We ran PBE on Zn substituting for B in BAlSb2 (space group P-4m2, #115) (Zn doping level: 12.5%) and found that its cell parameter a is 4.069 Å, its lattice parameter c is 5.946 Å, its mean dopant–neighbour distance over the 4 closest atoms is 2.658 Å and its atomic volume change ΔΩ/Ω<sub>0</sub> is 2.294 %.